Formula & Case & Functional & Remark & Mo 3d5/2 XPS peak position on a Fermi-referenced binding-energy scale calibrated with one measured line [eV] & Molybdenum 3d5/2 core-electron binding energy shift (ΔCEBE) from the same level in the substrate [eV] \\
\hline
bare Mo(110) & surface Mo atom (bonded to 10 Mo, and to 2 C of the adsorbate; level with the adsorbate-free surface's top heavy atom; one of 2 alike) beside intact adsorbed 3-hexyne, coverage 0.89 per nm² & PBEsol ΔSCF on r2SCAN+rVV10 geometries & its lab check passed, but had no case like this & 227.84 & -0.06 \\